Calculated properties

A random substitutional alloy of Zr0.857Mo0.143S2 in P-3m1, trigonal was studied in r2SCAN+rVV10, where its formation energy equals -1.61 eV per atom.